Calculated properties

alpha-quartz silicon(IV) oxide, pair made of Si-site C and O-site N (C(Si)–N(O)), charge 0, spin 1/2, about C1 symmetry, nucleus: O with 1 C at 1.39 Å and 1 Si at 1.64 Å, 2.29 Å from the atom with the most spin by HSE => principal ¹⁷O hyperfine value (smallest in size) 3.55 MHz, principal ¹⁷O hyperfine value (middle in size) 4.11 MHz, principal ¹⁷O hyperfine value (largest in size) -15.8 MHz, core-polarization part of the isotropic ¹⁷O hyperfine coupling 5.00 MHz
alpha-Al2O3 (R-3c), C on O's site, charge +1, spin 1/2, about C1 symmetry, nucleus: O with 1 C at 1.56 Å and 3 Al at 1.86 to 2.06 Å, 1.56 Å from the atom with the most spin by HSE (remark: this charge is never the stable one) => principal ¹⁷O hyperfine value (smallest in size) 2.16 MHz, principal ¹⁷O hyperfine value (middle in size) 5.42 MHz, principal ¹⁷O hyperfine value (largest in size) -15.8 MHz, core-polarization part of the isotropic ¹⁷O hyperfine coupling 2.77 MHz
monoclinic HfO2 (P21/c), interstitial Ru, charge +2, spin 1, about Ci symmetry, nucleus: O with 1 Ru at 2.00 Å and 3 Hf at 2.12 to 2.22 Å, 2.0 Å from the atom with the most spin, mean of 2 alike by HSE (remark: the ground state is unsure) => principal ¹⁷O hyperfine value (smallest in size) -2.25 MHz, principal ¹⁷O hyperfine value (middle in size) 2.53 MHz, principal ¹⁷O hyperfine value (largest in size) -7.97 MHz, core-polarization part of the isotropic ¹⁷O hyperfine coupling 2.47 MHz
B4 zinc monoxide, O-site C (C(O)), charge +1, spin 3/2, about C3v symmetry, nucleus: O with 4 Zn at 1.94 to 1.99 Å, 3.22 Å from the atom with the most spin, mean of 3 alike by HSE (remark: this charge is never the stable one) => principal ¹⁷O hyperfine value (smallest in size) -1.33 MHz, principal ¹⁷O hyperfine value (middle in size) -1.45 MHz, principal ¹⁷O hyperfine value (largest in size) -9.65 MHz, core-polarization part of the isotropic ¹⁷O hyperfine coupling 2.13 MHz